ZnLuPO (R-3m), -1.6% axial strain in the [1-100] direction by r²SCAN → theoretical E_g 1.2 eV
Zn2HgCdSe4 (Cm), +1% axial strain in the [100] direction by HSE → theoretical E_g 1.3 eV
Al2GaBAs4 (Pmm2) by evGW0@r2SCAN → theoretical E_g 1.5 eV
CuRuHf2 (Fm-3m), +1.6% axial strain in the [110] direction by optB88-vdW → theoretical E_g 0.0 eV